Calculated properties

alpha-Al2O3 (space group R-3c), Pd on Al's site, in its lowest form at each charge by DFT-r2SCAN (remark: the supercell may bias an open shell's anisotropy; not checked against measurements) -> formation energy shift per percent of tensile biaxial (001) strain, q = -1, at E_F = E_V -368 meV/%, formation energy change per unit tensile strain under [100] uniaxial stress, q = -1, E_F at the valence band maximum -130 meV/%
the aqueous cleavage of the B-O bond of B(OH)2-OSi(OH)3 (a cluster model of borosilicate glass) by H3PO4, 2 further explicit waters, etchant at 1 mol/L, associative path by r²SCAN-D4/SMD//B3LYP-D4 (remark: this method missed its lab check; the change with temperature is unreliable) -> log10 k (Eyring, per bond, k in s⁻¹, 80 °C, 1 M etchant) 3.9, log10 k (Eyring, per bond, k in s⁻¹, 160 °C, 1 M etchant) 3.6
gas-phase dissociative electron attachment e⁻ + SnCl2(py) → SnCl(py)⁻ + Cl, py: pyridine by PBE0-D3(BJ)//ωB97X-D3(BJ) (remark: not checked against measurements; a ground state's spin is unsure) -> reaction threshold energy from thermochemistry at 0 K 3.10 eV
amorphous InGaZnO4 with a low mass density of 4.75 g cm⁻³, Ga atom (neighbours O at 1.85, 1.91 and 1.96 Å; H at 1.54 Å; nearest metal Zn at 3.19 Å; 1.54 Å from the defect) at interstitial H (charge -1; as H on metal; nearest metals Ga at 1.5 Å, Ga at 3.6 Å, Ga at 3.6 Å and Zn at 3.9 Å) by HSE06 ΔSCF on r²SCAN geometries (remark: not checked against measurements; a learned potential made the glass; usually not the lowest form at this charge; without the cell's charged background, about 0.2 eV higher per unit of positive charge) -> gallium 2p core-level binding energy minus its mean value in the film without defects -0.13 eV
a bilayer of H-MoSTe (S-Mo-Te from the bottom) on MoSe2 in AbA BaB stacking, sites lettered from the bottom, anions in capitals, strained to a common lattice by DFT (LDA) (remark: not checked against measurements) -> vertical distance between the nearest atomic planes of adjacent layers 2.968 Å, electrostatic potential jump from the vacuum below to the vacuum above 1339.1 mV, wavenumber of the rigid-layer shear mode 18.4 cm⁻¹, layer-breathing mode (LBM) frequency for rigid layers 33.2 cm⁻¹
molybdenum (Mo) (space group Im-3m), C bound to a monovacancy, C at a site neighboring 5 Mo by RPBE on rescaled r²SCAN geometries (remark: not checked against measurements) -> ZPE-uncorrected E_bind(C_i–vacancy) with attraction taken as positive 1.49 eV, E_b(C–vacancy) for interstitial C (positive = bound, incl. r²SCAN ZPE) 1.51 eV
bare RuAl(110), surface Al atom (bonded to 6 Ru and 2 Al, and to O of the adsorbate; level with the adsorbate-free surface's top heavy atom; one of 2 alike) beside reacted H2O2 (split into 2 × OH (on Al and Ru)), coverage 1.00 per nm² by r²SCAN ΔSCF on r²SCAN+rVV10 geometries (remark: its lab check passed, but had no case like this; other products may be lower) -> Al 2p3/2 BE shift from the substrate signal 0.69 eV, initial-state part of BE(Al 2p3/2) − BE(substrate Al 2p3/2) 0.67 eV, ΔBE_final(Al 2p3/2) vs. substrate peak 0.02 eV
HI/Co(0001), clean surface, non-dissociative adsorption, θ = 1.19 nm⁻² by RPBE (remark: the same calculation in r2SCAN+rVV10 missed its lab check; at best metastable, as a reacted form is lower in r2SCAN+rVV10) -> E_slab+ads − E_slab − E_ads,free 0.01 eV